* monoclinic hafnium oxide (P2₁/c, no. 14), Ir_Hf, total magnetic moment 1 μB for q = 0 and 0 μB for q = -1: DFT-r2SCAN (remark: the host also self-traps holes; such energies were too low in their lab check) vertical emission energy if radiative (hole capture at charge -1) 1.21 eV, vertical photoionization energy (hole release from charge 0) 2.85 eV
* 4H-SiC (P63mc), O on C's site next to a vacancy of Si, on the hexagonal site of C and the quasi-cubic site of Si, net spin 2 μB at charge 0 and 1 μB at charge -1: HISS (remark: such values missed their lab check) vertical emission energy if radiative (electron capture at charge 0) 0.97 eV, vertical photoionization energy (electron release from charge -1) 1.78 eV, vertical emission energy if radiative (hole capture at charge -1) 1.90 eV, vertical photoionization energy (hole release from charge 0) 2.72 eV
* beta-silicon nitride, Sb_N, 3-fold Si-coordinated N site, mean distance 1.74 Å, total magnetic moment 0 μB for q = +4 and 1 μB for q = +3: DFT-HSE06 (remark: it has rearranged away from the named sites; an unsure charge correction; such energies were too low in their lab check) vertical emission energy if radiative (electron capture at charge +4) 4.79 eV, vertical photoionization energy (hole release from charge +4) 0.98 eV
* silicon, S_Si–Nᵢ center, total magnetic moment 0 μB for q = +1 and 1 μB for q = 0: DFT-r2SCAN (remark: depends on the cell's size; such energies were too low in their lab check) vertical emission energy if radiative (hole capture at charge 0) 0.73 eV, vertical photoionization energy (hole release from charge +1) 0.77 eV
* alpha-quartz silica (P3₂21, no. 154), Zn_Si, spin magnetic moments of 1 and 0 μB in charge states +1 and 0, respectively, metastable in charge state +1: DFT-r2SCAN (remark: it has rearranged away from the named sites; the same atoms are lower as another defect; the spin is unsure; such energies were too low in their lab check) vertical emission energy if radiative (electron capture at charge +1) 5.37 eV, vertical photoionization energy (hole release from charge +1) 1.23 eV
* Si2N2O (Cmc21), Zn on Si's site, net spin 2 μB at charge 0 and 1 μB at charge -1, in a metastable form at charge -1: HISS (remark: such values missed their lab check) vertical emission energy if radiative (electron capture at charge 0) 4.57 eV, vertical photoionization energy (electron release from charge -1) 6.70 eV, vertical emission energy if radiative (hole capture at charge -1) 0.73 eV, vertical photoionization energy (hole release from charge 0) 2.86 eV
* sapphire (alumina), Rhᵢ, spin magnetic moments of 0 and 1 μB in charge states +3 and +2, respectively, metastable in charge state +2: DFT-HSE06 (remark: such energies were too low in their lab check) vertical emission energy if radiative (electron capture at charge +3) 2.80 eV, vertical photoionization energy (electron release from charge +2) 6.00 eV, vertical emission energy if radiative (hole capture at charge +2) 2.12 eV, vertical photoionization energy (hole release from charge +3) 5.31 eV
* monoclinic zirconia (P2₁/c, no. 14), W_Zr, total magnetic moment 0 μB for q = +2 and 1 μB for q = +1: HISS (remark: such values missed their lab check) vertical emission energy if radiative (electron capture at charge +2) 1.84 eV, vertical photoionization energy (electron release from charge +1) 3.83 eV